First-principles data

Calculations on a (100) slab of orthorhombic perovskite ZrSrO$_{3}$ (space group Pnma, #62) (11.8 Å film) with DFT (PBE) yield a surface formation energy of 1.1 J/m^2.
With DFT (PBEsol), we obtain for a (110) slab of ZnBeO$_{2}$ (space group I$\bar{4}$2d, #122) (9.1 Å film) (remark: doubtful: it includes the strain energy of another functional's geometry) a surface formation energy of 1.2 J/m^2.